When NaAgSc2Se4 in R-3m is calculated with r²SCAN, the bulk modulus is 56 GPa.
When ScTi3Co3Pd9 in P-3m1 is calculated with r²SCAN, the bulk modulus is 179 GPa.
When ErRu3O9 in R-3m is calculated with r²SCAN, the bulk modulus is 121 GPa.
When Na2HgTe2 in I-42d is calculated with r²SCAN+rVV10, the bulk modulus is 26 GPa.